First-principles data

Q: What does ωB97M-V/SMD//B3LYP-D4 with no outer waters give for [Al(C$_{6}$H$_{5}$O$_{2}$)(H$_{2}$O)$_{4}$]²⁺ in aqueous solution (octahedral, singlet, ligand bound by 1 phenolic O and 1 phenolic OH, protonated at coordinated phenolic O; ligand, in any protonation state: catecholate)?
A: The Wiberg bond order from Al to the ligand's phenolic O is 0.50, the Wiberg bond order from Al to the ligand's phenolic OH is 0.33, the WBI_min(Al–OH2) is 0.36 and the highest Wiberg bond index (WBI) between Al and a coordinated water molecule is 0.37.

Q: What does ωB97M-V/SMD//B3LYP-D4 with no outer waters give for the aqueous [Al(C$_{6}$H$_{4}$O$_{2}$)$_{2}$(H$_{2}$O)$_{2}$]⁻ ion (octahedral, singlet, ligand bound by 4 phenolic O; ligand, in any protonation state: catecholate)?
A: The Wiberg bond order from Al to the ligand's phenolic O is 0.45 and the Al–OH2 Wiberg bond index is 0.29.